Calculated properties

SrCr<sub>2</sub>C<sub>2</sub> (I4/mmm, no. 139), +1% biaxial strain in the (001) plane by N12 => lowest optical phonon at the zone centre (negative if imaginary) 92.29 cm⁻¹
La<sub>2</sub>CdSi (Pmmm, no. 47) by MACE-MPA-0 (machine-learned potential) (remark: doubtful: it relaxed to a cell whose proportions differ from the given one's by over 8%) => lowest optical phonon at the zone centre (negative if imaginary) 57.76 cm⁻¹